Within PBEsol, PbTiAs2O8 [C2/m] is found to have a threshold energy for strong absorption (10 per micrometer) of 2.921 eV, a reflectance R at λ = 589 nm of 16.64 %, a real part of the complex refractive index at 589 nm of 2.378, an extinction coefficient κ (λ = 589 nm) of 0.000, a real part of the complex refractive index at 193 nm of 1.828 and an extinction coefficient κ (λ = 193 nm) of 1.156.